orthorhombic K2Ti5O10 (Cmcm) was studied in SCAN, where its crystal density equals 3.25 g/cc and its DOS(E_F) equals 0.18 per eV per atom.
Within r²SCAN, orthorhombic NaNpO4 (Cmmm) is found to have a crystal density of 6.30 g/cc, a formation energy with respect to competing phases of 68 meV atom⁻¹ and an atomisation energy per atom of 5.34 eV/atom.
Within r²SCAN+rVV10, triclinic Mg8MoCd7Sn15BAs32 (P1) is found to have a crystal density of 5.07 g/cc, a formation energy with respect to competing phases of 60 meV atom⁻¹, an atomisation energy per atom of 3.15 eV/atom and a DOS(E_F) of 0.00 per eV per atom.
In the lab, Na3Li3Cr2F12 (Ia-3d) shows a density of 2.99 g/cm³ (garnet, powder, experimental density, not X-ray). Within r²SCAN+U, cubic Na3Li3Cr2F12 (Ia-3d) is found to have a crystal density of 3.05 g/cc and a formation energy with respect to competing phases of -9 meV atom⁻¹.
orthorhombic MgPt2Ru2IrO12 (Cmmm) was studied in r²SCAN, where its crystal density equals 8.69 g/cc, its formation energy with respect to competing phases equals 23 meV atom⁻¹, its atomisation energy per atom equals 4.83 eV/atom and its DOS(E_F) equals 0.36 per eV per atom.
Within SCAN, cubic Ag3TaTe4 (P-43m) is found to have a crystal density of 6.58 g/cc.
Within r²SCAN, Na6TiO4(O2)2 (P21/m) is found to have a crystal density of 2.51 g/cc, a formation energy with respect to competing phases of 82 meV atom⁻¹ and an atomisation energy per atom of 3.91 eV/atom.
Experimentally, BN (zincblende, F-43m) has a density of 3.489 g/cm³ (theoretical density from lattice). orthorhombic BN (Fmm2) was studied in r²SCAN+D4, where its crystal density equals 2.29 g/cc and its formation energy with respect to competing phases equals -1225 meV atom⁻¹.
Ti6Ni17Ge7 (I4mm) was studied in r²SCAN, where its crystal density equals 8.11 g/cc, its formation energy with respect to competing phases equals 24 meV atom⁻¹, its atomisation energy per atom equals 4.97 eV/atom and its DOS(E_F) equals 0.56 per eV per atom.
trigonal ThTe2 (P-3m1) was studied in r²SCAN, where its crystal density equals 6.38 g/cc, its formation energy with respect to competing phases equals 19 meV atom⁻¹ and its atomisation energy per atom equals 4.89 eV/atom.
Within r²SCAN+rVV10, cubic Hg4SiTe6 (P213) is found to have a crystal density of 7.27 g/cc, a formation energy with respect to competing phases of 77 meV atom⁻¹ and an atomisation energy per atom of 2.15 eV/atom.
Within r²SCAN+rVV10, trigonal Th10Bi7 (P-31m) is found to have a crystal density of 11.84 g/cc, an atomisation energy per atom of 5.44 eV/atom and a DOS(E_F) of 0.858 per eV per atom.
Within r²SCAN+rVV10, Rb2CuTaTe2Se2 (C2/c) is found to have a crystal density of 5.13 g/cc, a formation energy with respect to competing phases of 11 meV atom⁻¹ and an atomisation energy per atom of 4.00 eV/atom.
Pd5HgP (P4/mmm) was studied in r²SCAN, where its crystal density equals 11.57 g/cc, its formation energy with respect to competing phases equals -32 meV atom⁻¹, its atomisation energy per atom equals 3.89 eV/atom and its DOS(E_F) equals 0.35 per eV per atom.
rhombohedral Bi13Te12Se4Cl8 (R-3m) was studied in rev-vdW-DF2, where its crystal density equals 6.69 g/cc, its formation energy with respect to competing phases equals 23 meV atom⁻¹ and its DOS(E_F) equals 0.19 per eV per atom.
trigonal Mg3Ga2Te4O18 (P321) was studied in r²SCAN, where its crystal density equals 5.71 g/cc, its formation energy with respect to competing phases equals 40 meV atom⁻¹ and its atomisation energy per atom equals 4.33 eV/atom.